compound & case & functional & remark & result \\
\hline
Ga$_2$O$_3$ (amorphous) & O atom (bonded to 3 Ga; 2.71 Å from the defect) (the higher in coupling of 2 such) at interstitial H (charge -1; as H on metal; nearest metals Ga at 1.6 Å, Ga at 2.3 Å, Ga at 3.0 Å, Ga at 3.1 Å and Ga at 3.2 Å) & r²SCAN & such values missed their lab check; a learned potential made the glass; usually not the lowest form at this charge & C_Q(¹⁷O) 6.70 MHz; electric field gradient asymmetry parameter 0.28 \\
interstitial O$_2$ in amorphous Ga-Zn-O (Ga:Zn = 1:2) & - & DD-PBE0 & a learned potential made the glass; not checked against measurements, and a related check on crystals missed & site-to-site standard deviation of the 0/-2 thermodynamic transition level (sites beside voids) 0.12 eV; site-to-site standard deviation of the 0/-1 thermodynamic transition level (sites beside voids) 0.23 eV; site-to-site standard deviation of the -1/-2 thermodynamic transition level (sites beside voids) 0.11 eV \\
amorphous In-Ga oxide (In:Ga = 1:1) & Ga atom (bonded to 5 O at 1.85 to 2.09 Å), defect-free, quenched sample 6 & r2SCAN with semicore states & such values missed their lab check; a learned potential made the glass & ⁷¹Ga quadrupole coupling constant (C_Q) -18.2 MHz \\
CH$_3$CH(CH$_3$)OH(ads) on Ir(111) with an initial acetylacetonate coverage of 3.1 per nm² & 1.61 nm² cell, acac: acetylacetonate & RPBE//rev-vdW-DF2 & the same calculation in rev-vdW-DF2 missed its lab check on clean surfaces; the layer has a lower arrangement that the search missed; the search may have missed a lower arrangement of the layer & ΔE$_{ads}$ (negative for stable adsorption) 1.37 eV \\